DFT results

Formula; Space group; Case; Functional; Result
In₄GaAsSb₄; R-3m, No. 166; -; LAK; density of states N(E) averaged over approximately EF ± 0.2 eV 0.577 states/eV per atom
Y₂FeCo₃B₄; C222, No. 21; under uniaxial strain of +2.4% in the [001] direction; vdW-DF; "density of states N(E) averaged over approximately EF ± 0.2 eV 0.419 states/eV per atom; strain energy 5.742 meV per atom; tension-positive uniaxial stress 6.412 GPa"